{"compound": "Ga₂BSbAs₂", "space_group": "P3m1", "system": "(112̄0) surface plane, film thickness 3.9 Å", "method": "HSEsol", "CBM depth below vacuum [eV]": 3.66}
{"compound": "PdS₂", "system": "neutral vacant Pd site (Vac_Pd) in a sheet, S-rich environment, 24 atoms per supercell", "method": "DFT-r2SCAN", "defect formation energy [eV]": 1.74}